DFT results

We ran r²SCAN+rVV10 on the band of the O-H stretch of weakly hydrogen-bonded OH bonded to Si (one mode per cell) at the reacting site after the step O-Ru(C5H5)(CO)2* + H2O → O-Ru(OH)(CO)2* + CpH (earlier: RuCpEt(CO)2 binds at O-H and loses Et as C2H6) on (101)-oriented alpha-cristobalite SiO2 with 4.9 Q3 Si-OH surface sites per nm² (supercell cross-section 1.6 nm²) (remark: such values missed their lab check in r2SCAN+rVV10; the product may have lower forms) and found that its harmonic wavenumber is 3712 cm-1 and its harmonic wavenumber with D in place of H is 2702 cm-1.